Calculated properties

Within LAK, Cd2BiSbAs2O10 (space group No. 1) (remark: doubtful: it includes the strain energy of another functional's geometry) is found to have an enthalpy of mixing ΔH_mix from the P-1 end members CdBiAsO5 and CdSbAsO5 of -3.203 meV/atom.